When Cl_O in O3-NaCoO2 (12.5% Cl-doped) is calculated with vdW-DF-cx (remark: doubtful: the run may have ended in a false, metastable or unconverged electronic or spin state), the total magnetization of the cell is 10.95 μB and the highest spin magnetic moment among all atomic sites is 2.692 μB.
We ran PBE on V_Cd (q = 0) (5-fold site) in tetragonal Cd3SiO5 (space group #129) (36 atoms/cell) and found that its total magnetization of the cell is 1.926 μB and its highest spin magnetic moment among all atomic sites is 0.501 μB.
We ran PBEsol on Zn_Ga (site 1 of 3) in rhombohedral ordered Ga1.5Al0.5O3 (space group #146) (1/12 substitution) and found that its total magnetization of the cell is 1 μB and its highest spin magnetic moment among all atomic sites is 0.120 μB.
We ran revPBE on V_Hf (q = 0) in tetragonal ordered Hf0.5Zr0.25Ti0.25O2 (space group #111) (24 atoms/cell) and found that its total magnetization of the cell is 0.006 μB and its highest spin magnetic moment among all atomic sites is 0.001 μB.